First-principles data

According to r2SCAN meta-GGA, Ba5Se4Te (Immm) (remark: doubtful) has an electron effective mass of 0.42 m_e.